We ran r2SCAN on the (110) surface of Au2RhIn in P4/mmm and found that its vacuum work function is 4.79 eV.
When Sc2TiN3 (scandium titanium nitride) in P-3m1 is calculated with r2SCAN, the average volume per atom is 10.6 Å^3/atom.
We ran r2SCAN on the monocalcium aluminate (10-1) surface in P2_1 and found that its γ_surf is 1.17 J/m2.
We ran HSE06 on sodium yttrium bromide in P2_1/c and found that its computed lowest direct bandgap is 5.54 eV and its computed fundamental gap including spin–orbit effects is 5.40 eV.
When La2MoO5 (lanthanum molybdenum oxide) in P4/m is calculated with r2SCAN+U, the ρ_calc is 6.14 g/cc and the E_compound − E_competing phases is 51 meV atom⁻¹.
We ran r2SCAN on Al4HfO8 (aluminum hafnium oxide) in C2/m and found that its formation energy per atom is -3.36 eV atom⁻¹.
When In2BiSe (indium bismuth selenide) in I4_1/amd is calculated with r2SCAN+rVV10, the formation energy per atom is -0.30 eV atom⁻¹.
When Fe2NiSi (iron nickel silicide) in F-43m is calculated with r2SCAN, the bulk modulus B is 211 GPa.